Q: What does PBEsol on r²SCAN geometries give for Rh migration by the vacancy mechanism in MoSi2 (I4/mmm) (on Mo's site, paired with a vacancy of Mo) (remark: the same calculation in r2SCAN missed its lab check; may not be converged with the cell's size; an upper bound)?
A: The activation energy of diffusion at a fixed vacancy concentration is 5.82 eV.

Task: estimate the RPBE on r²SCAN geometries result for Li at an Ru site in a-Ru50Ti50 (site-averaged) (remark: not checked against measurements; a learned potential made the glass; only 2 sites gave a value; sites were chosen for an easy hop of the host's atom).
Answer: Em (hop into adjacent Ru vacancy) 0.30 eV